{"compound": "hexagonal tantalum niobium gallium carbide (TaNbGaC)", "space_group": "No. 186", "method": "r2SCAN meta-GGA", "electron occupation of the 4p subshell per gallium atom": 2.2, "Ga 4p-band center vs. EF (occupied states) [eV]": -3.27, "electron occupation of the 2p subshell per carbon atom": 3.2, "C 2p-band center vs. EF (occupied states) [eV]": -5.08}